DFT results

Calculations on S2 Se1 Te2 Zn5 (I-4m2, no. 119) with MACE-MPA-0 (machine-learned potential) yield a bulk modulus of 51 GPa.
With PET-OMAD-S (machine-learned potential), we obtain for Al3 As2 Ga1 In2 P4 (C2, no. 5) a bulk modulus of 71 GPa.
Calculations on Au1 Mg3 Zn2 (P4/mmm, no. 123) with BEEF-vdW yield a bulk modulus of 54 GPa.
With SevenNet-l3i5 (machine-learned potential), we obtain for In2 Rb2 S3 Se1 (Pm, no. 6) a bulk modulus of 37 GPa.
Calculations on Po1 S3 Sr4 (Pm-3m, no. 221) with r²SCAN yield a bulk modulus of 44 GPa.
With PET-OMat-S+D3(BJ) (machine-learned potential), we obtain for Al2 Mg1 S1 Se3 (Cm, no. 8) a bulk modulus of 43 GPa.
Calculations on F6 Mg1 Mo1 (C2/m, no. 12) with CHGNet 0.3.0+D3(BJ) (machine-learned potential) yield a bulk modulus of 21 GPa.
With GGA-PBEsol, we obtain for O8 P2 Ru1 Sr1 (C2/m, no. 12) a bulk modulus of 75 GPa.
With PET-OMAD-S (machine-learned potential), we obtain for C1 Hf2 S1 (R3m, no. 160) a bulk modulus of 169 GPa.
With MACE-MPA-0 (machine-learned potential), we obtain for Ag4 Al1 Cd1 In2 La2 (P4mm, no. 99) a bulk modulus of 60 GPa.
With GFN1-xTB (tight binding), we obtain for In2Al3P3As2 (Cm) a bulk modulus of 66 GPa.
Calculations on Pt1 S4 Y5 (I4/mmm, no. 139) with GGA-PBEsol yield a bulk modulus of 96 GPa.
Calculations on Ca1 O4 Sr3 (Pm-3m, no. 221) with SevenNet-0 (machine-learned potential) yield a bulk modulus of 87 GPa.
With GGA-PBEsol, we obtain for Hg1 Mg1 S3 Se1 Zn2 (Cm, no. 8) a bulk modulus of 63 GPa.
With r²SCAN, we obtain for O4 Ti2 V1 (Fdd2, no. 43) (remark: doubtful) a bulk modulus of 202 GPa.
Calculations on RhPtNi2Ge2 (P4mm) with GGA-PBEsol yield a bulk modulus of 215 GPa.